DFT results

When TiZrHfO6 in No. 156 is calculated with LDA, the mean electron effective mass is 1.75 electron masses.

We ran LDA on YGaIn2N4 in No. 6 (uniaxially strained by +2% along [001]) and found that its mean electron effective mass is 0.11 electron masses.

We ran r2SCAN on Zr2SrCaO6 in No. 123 and found that its mean electron effective mass is 0.52 electron masses.

When Al2B2N3As in No. 187 is calculated with rev-vdW-DF2, the mean electron effective mass is 0.16 electron masses.